DFT results

With r2SCAN+U, we obtain for RbYPuCl6 (P-31c) an electrons per atom (filled shells, Rb 4p) of 6.0, a band centre from the valence band top (filled shells, Rb 4p) of -12.90 eV, an electrons per atom (filled shells, Y 4d) of 1.3, a band centre from the valence band top (filled shells, Y 4d) of -6.14 eV, an electrons per atom (filled shells, Pu 6d) of 0.9 and a band centre from the valence band top (filled shells, Pu 6d) of -5.98 eV. With HSE06 hybrid DFT, we obtain for RaLa2H8 (Immm) a calculated band gap of 2.47 eV. Calculations on HfTiN (Pmn21) with r2SCAN meta-GGA yield a resistivity times mean free path along worst axis of 24.5 ×10⁻¹⁶ Ω m². Calculations on NbPd14Au (P4/mmm) with r2SCAN meta-GGA yield a states at the Fermi level of 0.85 per eV per atom.